Q: What does Stillinger-Weber (force field) give for a nanosheet of tungsten disulphide (+3.2% uniaxial strain in its plane, at right angles to a shortest lattice vector)?
A: The energy relative to the unstrained structure is 10.73 meV per atom and the in-plane uniaxial stress (+ tensile, − compressive) is 3.744 N/m.